First-principles data

Formula; Space group; Case; Theory; Remark; Result
SrZn2Al2; I4/mmm, tetragonal; -; r2SCAN; -; density of states within about 0.2 eV of the Fermi level 0.337 states/eV per atom
Ba2YB2O6Cl; P21/m, monoclinic; -; PBEsol; -; "calculated widest gap near the Fermi level 4.264 eV; calculated gap between filled and empty levels 4.264 eV"
SrCa2Ga2; I4/mmm; (100) surface, 14.5 Å film; HSEsol; -; calculated band gap 0.00 eV
GdRu2Si2; I4/mmm, tetragonal; Ga-on-Si substitution (GaSi), Ga doping level: 25%; WC; -; "density of states within about 0.4 eV of the Fermi level 0.576 states/eV per atom; spin polarisation near the Fermi level -5.50 %; net spin moment of the cell 14.4 μB; largest spin moment on one atom 6.987 μB"
Mg2Zn5S7; R3m, rhombohedral; neutral Zn monovacancy (VZn) (site 1 of 5), 42-atom simulation cell, with respect to the elemental phases; r2SCAN+D4; doubtful: it includes the strain energy of another functional's geometry; formation energy 4.94 eV
MnRe3Al2; Amm2, orthorhombic; -; PBEsol+DMFT; -; "largest lasting moment of a d shell in the paramagnet 0.390 μB; largest instantaneous moment of a d shell 2.009 μB; mass enhancement of the quasiparticles 1.221"
tetragonal SrTiO3; I4/mcm, tetragonal; Si-on-O substitution (SiO) (4-fold site), substitution level 1/24; r2SCAN+D3(BJ); -; substitution energy 11.06 eV
Pd2AuIn; P4/mmm; -; HISS; -; density of states within about 0.4 eV of the Fermi level 0.168 states/eV per atom